First-principles data

- HCHO adsorbed on Rh(111) precovered with 1.9 (EtCp) per nm², 1.57 nm² cell: optB88-vdW//rev-vdW-DF2 (remark: the same calculation in rev-vdW-DF2 missed its lab check on clean surfaces; the clean surface's cell may differ in width) change in E_ads with respect to the pristine surface (positive = less strongly bound) 0.07 eV
- gas-phase dissociation MoO2Cl2(thf)⁻ (in loosely held pieces) → MoOCl2(thf)⁻ (as loosely held pieces) + O, thf: tetrahydrofuran: ωB97M-V//ωB97X-D3(BJ) (remark: not checked against measurements) ΔE_diss(0 K) 6.36 eV
- SiC in P63mc, Ta on Si's site at the Si core of the basal 90° Shockley partial, 4H polytype, Burgers vector 1/3⟨1-100⟩, line along ⟨11-20⟩, glide plane (0001), core structure: glide set, with the single-period reconstruction, one defect per 12.3 Å of line: HSE06 on r²SCAN geometries (remark: the same calculation in r2SCAN missed its lab check in Si) defect–dislocation interaction energy, attraction counted as positive, Fermi energy 0.76 eV above the valence band edge 0.82 eV, defect–dislocation interaction energy, attraction counted as positive, Fermi energy 2.61 eV above the valence band edge 1.65 eV
- bare Cu(100), ordered monolayer of the thiol C11H25NS (R-SH → RS* + ½ H2, R = 11-aminoundecyl), 3.94 molecules per nm², 1 per cell: rev-vdW-DF2 (remark: not checked against measurements; without the metal adatoms that real thiolates bind) monolayer formation energy per molecule from the uncoated substrate and the vapor (negative values favorable) -2.40 eV, area-normalized reaction energy with respect to the uncoated substrate and the vapor (negative values favorable) -9.5 eV/nm²
- beta-Si3N4, Ge_Si-Si_N, charge +2, Cs symmetry, local vibrational mode: the 2nd highest of 3, mostly of atoms other than the defect's Si, in a phonon gap: PBEsol at r²SCAN's lattice (remark: its lab check passed, but had no case like this) ν_harm 802 cm^-1
- gas-phase DEA reaction GaCl2(NiPr2) + e⁻ → GaCl(NiPr2) + Cl⁻: r²SCAN-D4//ωB97X-D3(BJ) (remark: not checked against measurements) minimum energy thermochemically required for the reaction at 0 K 0.71 eV
- CoSi2 in Fm-3m, Cd migration by the vacancy mechanism, on Si's site, paired with a vacancy of Si: RPBE on r²SCAN geometries (remark: not checked against measurements; a structure wasn't relaxed in its final electronic state; the host rearranges differently round the pair and the lone vacancy) solute–vacancy binding energy (positive = attractive) 0.88 eV
- Si(110) covered with hydrogen except at the reacting site, band of the Ge-Si stretch of SiH3 bonded to Ge (one mode per cell) at the reacting site after the step SiH4(g) → SiH3* + H* (at two bonded surface atoms (bare Ge and bare Ge)), cell area 1.3 nm²: r²SCAN+rVV10 (remark: the product may have lower forms) mean length of the bonds involved in the stretch 2.386 Å, Cartesian interatomic force constant along the bond 8.1 eV/Å²
- ordered AlSb0.125As0.875 in F-43m, No. 216, C_As, ordered alloy, site 24g, 4 × Al at ⟨d⟩ = 2.47 Å, defect-favouring growth conditions, Δμ(C) = 0 eV and Δμ(As) = -0.86 eV vs. the elements: r²SCAN with HSE06 band edges (remark: not checked against measurements) ΔE_f(q = -1) with the Fermi energy at the VBM 2.08 eV, E_form (E_F at midgap) 1.26 eV
- tetragonal SrTiO3 in I4/mcm, Al on Ti's site next to interstitial H, charge 0, C1 but nearly Cs symmetry, local vibrational mode: the 3rd highest of 3, a bend or wag of H across its bond to O: r2SCAN meta-GGA (remark: the perfect host has unstable modes in r2SCAN; may lie within the host's longitudinal optical band) ¹⁶O → ¹⁸O isotope shift of the harmonic frequency for a nearby O atom -5.3 cm^-1
- (0001) face of hexagonal-phase La2O3 after hydroxylation, with OH at an areal density of 10.0 nm⁻², surface O atom (bonded to H and 2 La; accepting an H bond from O; 0.1 Å below the adsorbate-free surface's top heavy atom) beside reacted SiH2I2 (split into H2ISi (on O) and I (on La)), areal coverage of 0.83 per square nanometer: HSE06 ΔSCF on r²SCAN+rVV10 geometries (remark: its lab check passed, but had no case like this; one of several forms of this termination; the surface is metastable, as it has a lower form; other products may be lower; a little less sure, as it converged slowly) O 1s binding energy (referenced to the vacuum level of the adsorbate-free surface, calibrated to one measured line) 534.38 eV
- amorphous Ga-Zn mixed oxide with a molar Ga-to-Zn ratio of 5:1, O atom (bonded to 3 Ga and 1 Zn; to 3 Ga without the defect; 3.56 Å from the defect) at an O vacancy holding two H (charge +2; as one H on metal and a hydroxyl; the missing O was bonded to 3 Ga; nearest metals Ga at 1.8 Å, Ga at 1.8 Å, Ga at 2.5 Å, Ga at 3.3 Å and Ga at 3.4 Å): r2SCAN meta-GGA (remark: such values missed their lab check; a learned potential made the glass) C_Q(¹⁷O) 2.91 MHz, EFG asymmetry parameter η 0.26
- layered hexagonal polymorph of GaN (kept unbuckled) with calcium on 18.8% of the metal sites and 6.25% of the nitrogen sites vacant for charge balance, zero pressure, one Ga39Ca9N45 SQS: DFT (PBEsol) (remark: not checked against measurements) energy relative to the wurtzite-type (B4) structure 275.2 meV per formula unit
- hydroxylated α-Al2O3(0001) slab carrying 15.3 bridging OH groups per square nanometer of surface, C atom (in a molecule with no bond to the surface; bonded to 3 H and N; one of 6 alike) of intact adsorbed ZrCp(NMe2)3, areal coverage of 0.73 per square nanometer: r²SCAN on r²SCAN+rVV10 geometries ground-state Bader charge of C 0.37 e, final-state Bader charge of C, including the core-hole charge -0.76 e, gain in QTAIM electron population of the adsorbate due to the core hole (exaggerates the charge transfer) 0.07, peak-to-peak variation of the initial-state carbon 1s shift among like atoms 0.38 eV
- gas-phase dissociative electron attachment e⁻ + YCp2(SH) → YCp(SH)⁻ + Cp: ωB97M-V//ωB97X-D3(BJ) (remark: not checked against measurements) minimum energy thermochemically required for the reaction at 0 K 3.87 eV
- Nb at the Rh(111)/TaN(0001) coincidence interface with Ta-terminated WC-type TaN, areal solute density 1/1.00 nm⁻², commensurate 16:13 surface cells, θ = 13.9°, ε(TaN) = 1.5%, 1.5%: r2SCAN meta-GGA (remark: this method missed its lab check; an idealized interface, with no sites tried inside the TaN; the host has moments that may be an artifact; the conductor would break within itself first) effect of solute on work of separation, per solute atom, Rice-Wang (positive = cohesion-enhancing, negative = embrittling), TaN-side fracture surface carrying the solute 2.28 eV, change in work of separation per unit area, solute on the TaN fracture surface 0.37 J/m^2
- cubic Y2O3 in Ia-3, No. 206, Si_Y-Si_Y, charge +1, spin 1/2, on the Y site with 6 O at a mean 2.28 Å and the Y site with 6 O at a mean 2.28 Å, about C1 symmetry, nucleus: O with 4 Y at 2.24 to 2.29 Å, 4.23 Å from the atom with the most spin: HSE06 hybrid DFT (remark: this charge is never the stable one) local p-channel spin population (PAW-sphere projection) 0.012 electrons
- Ca-doped m-ZrO2 (P21/c), 6.25 cat% Ca, with 3.12% compensating O vacancies, epitaxially strained to the (001) plane of the polar phase at +2% biaxial strain, in its own lowest-energy orientation, single Zr30Ca2O62 SQS: r²SCAN+rVV10 β 98.7 degrees, volume per cation site 35.35 Å3, (σ_xx + σ_yy)/2 with z along the plane normal, tensile positive -0.6 GPa
- the first transition state in the aqueous cleavage of the Si-Si bond of Si(SiH3)2(OH)-SiH3 (a cluster model of silicon) by water (helped by NH3), 3 further explicit waters, etchant at 1 mol/L, direct path with no adduct; at this point: Si-O forms, Si-Si breaks and H transfer: ωB97M-V/SMD//B3LYP-D4 Wiberg bond order (WBO) of the silicon–silicon bond to the leaving group 0.76, IAO net charge q(Si) of the central atom 0.71 e, net atomic charge of the leaving Si from IAO population analysis 0.14 e, WBI of the forming Si–O bond 0.37
- interstitial F in the subsurface region of the Si/Ti-terminated C54 TiSi2(131) surface, axes a < b < c, the most weakly bound atom of an adsorbed layer of 9.5 F atoms/nm² (7 per cell), with the others left on the surface, most stable site up to 2.15 Å deep: rev-vdW-DF2 (remark: metastable, as a structure with a displaced host atom lies over 1 eV lower) maximum host displacement Δr_max due to all F atoms in the cell 0.62 Å, lattice distortion energy of the host per cell, induced by all F atoms together 2.42 eV
- additional palladium atom in the amorphous Ti35Al15N50 matrix, optimized from starting points in the largest free-volume pockets, avg. over sites: RPBE on r²SCAN geometries (remark: not checked against measurements; a learned potential made the glass; the glass settled further at some sites) solution energy relative to bulk Pd 0.83 eV
- initially clean, siloxane-terminated α-quartz SiO2(0001) surface after adsorption of 2.8 HCl molecules per nm², 1.44 nm² surface cell: RPBE//r²SCAN+rVV10 (remark: a rebuilt layer, which a real surface needn't reach) vacuum level shift relative to the unmodified surface, referenced to the electrostatic potential deep in the slab -0.18 eV
- homogeneous gas-phase protolytic reaction between HfCl3I and HI producing HfCl2I2 and HCl: transition-state theory with Eckart tunneling on ωB97M-V//ωB97X-D3(BJ) (remark: this method missed its lab check on rates) log10 k at 100 °C (high-pressure limit, k in cm³ molecule⁻¹ s⁻¹) -19.6, log10 k at 200 °C (high-pressure limit, k in cm³ molecule⁻¹ s⁻¹) -18.2, log10 k at 300 °C (high-pressure limit, k in cm³ molecule⁻¹ s⁻¹) -17.3, log10 k at 400 °C (high-pressure limit, k in cm³ molecule⁻¹ s⁻¹) -16.6
- Bi1 Sb1 Te3 in P2/m, No. 10, W_i, alloy with ordered site occupancies: HSE06 hybrid DFT (remark: an unsure finite-size correction; a lower state may be missing; spin-orbit coupling matters here, and is left out; less sure for a partly filled d or f shell; this method missed its lab check) (3+/2+) CTL above the VBM 0.40 eV, (3+/2+) CTL below the CBM 0.24 eV, (2+/0) CTL above the VBM 0.46 eV, (2+/0) CTL below the CBM 0.18 eV
- bare (110) face of Mo, one impact of a neutral 25 eV Kr atom, normal incidence, impact parameters 0.87 Å to top-layer Mo and 0.84 Å to Mo at depth 2.1 Å, slab at 0 K, depth measured from the topmost host atom, positive inward: r²SCAN molecular dynamics (remark: one trajectory, not a mean) kinetic energy (KE) of the substrate atoms at a simulation time of 51.2 fs 11.94 eV, kinetic energy (KE) of the substrate atoms at a simulation time of 77 fs 12.31 eV, kinetic energy (KE) of the substrate atoms at a simulation time of 104.4 fs 9.65 eV, kinetic energy (KE) of the substrate atoms at a simulation time of 130.3 fs 5.86 eV, kinetic energy (KE) of the substrate atoms at a simulation time of 179.2 fs 5.27 eV, kinetic energy (KE) of the substrate atoms at a simulation time of 203.5 fs 6.15 eV
- uncoated θ-TaN(0001) whose outermost layer is Ta, ordered monolayer of the thiol C10H5F17S (R-SH → RS* + ½ H2, R = 1H,1H,2H,2H-perfluorodecyl): rev-vdW-DF2 (remark: not checked against measurements; the uncoated surface has a lower, rebuilt form; a small difference, which magnifies errors) grafting energy per additional molecule between grafting densities of 2.69 and 3.36 nm⁻² (negative = favourable) -3.5 eV, grafting energy per additional molecule between grafting densities of 3.36 and 3.84 nm⁻² (negative = favourable) -3.8 eV
- beta-Ga2O3 in C2/m, No. 12, Fe_Ga-Li_Ga, charge-state-specific ground-state geometry: r2SCAN meta-GGA (remark: the supercell may bias an open shell's anisotropy; not checked against measurements) algebraically smallest eigenvalue of P_ij, the elastic dipole tensor, in the 0 charge state (positive if the crystal expands) -2.5 eV, middle principal value of the elastic dipole tensor P_ij at q = 0 (positive = expands the crystal) 0.0 eV, P_1 in the 0 charge state (elastic dipole principal values ordered P_1 ≥ P_2 ≥ P_3, positive for dilatation of the crystal) 1.2 eV
- amorphous In-Ga-Zn oxide (In:Ga:Zn = 4:1:1), In atom (bonded to 6 O; 2.79 Å from the defect) at interstitial H (charge +1; as a hydroxyl; nearest metals Ga at 2.7 Å, Ga at 2.7 Å, In at 2.8 Å, In at 2.8 Å and In at 3.0 Å): HSE06 on r²SCAN geometries (remark: such values missed their lab check, which had only other elements; a learned potential made the glass) ¹¹⁵In NMR quadrupolar coupling parameter C_Q 248 MHz
- V_O carrying 2 extra H atoms near the Al2SiO5/GaN(0001) heterointerface, amorphous Al2SiO5 on GaN(0001) (Ga face), interface no. 1, 0.8 Å from the interface into the Al2SiO5: TASK (remark: one site in one model; one charge is only metastable; the passivant doesn't stay bonded at the defect; its depth differs with its charge; the same calculation in HSE06 missed its lab check) defect transition level (+3/+2) above E_V of GaN -0.84 eV
- a shorted capacitor of polar (Pca21) Hf0.5Zr0.5O2 (001) between Ti-ended TiN(111) electrodes, 8 cation planes thick, ordered alloy, rock-salt TiN strained to fit the film, abrupt single-domain model, polarization counted from cubic fluorite, with Sc in place of all the outermost cations and 1/2 O removed for each outermost cation at its top interface, at the bottom electrode: spin-polarized r²SCAN+rVV10 on geometries relaxed without spin (remark: the same calculation in r2SCAN+rVV10 missed its lab check; electrons in the film probably pin an interface's barrier; includes any change in the interface's bonding) ΔΦ_B for electrons (P away from electrode − P toward electrode) 0.41 eV
- an O vacancy near the interface of HfO2 on GaAs(110), 2.0 Å into the amorphous HfO2 from interface 1, the upper (110) face of GaAs against HfO2, at a site bonded to 3 Hf: HSE06 hybrid DFT (remark: one site in one model) total spin magnetization in charge state +2 0.00 μ_B, minimum Hf–Hf distance across the vacancy (q = +2) 3.79 Å
- SnSSe(Se-Sn-S)/ZrSe2 on sliding AbC AcB → AbC BaC, SnSSe on top and its atoms listed from the bottom, site order bottom to top, uppercase = anion, coherently strained layers: rev-vdW-DF2 (remark: not checked against measurements; sensitive to the choice of valence shells) E_bind in the AbC AcB configuration 19.36 meV Å⁻², sliding barrier per cell (AbC AcB start) 25.72 meV per unit cell, areal sliding energy barrier out of AbC AcB stacking 2.098 meV Å⁻², sliding barrier per cell (AbC BaC start) 6.15 meV per unit cell, peak sliding shear stress from the AbC AcB stacking configuration 419 MPa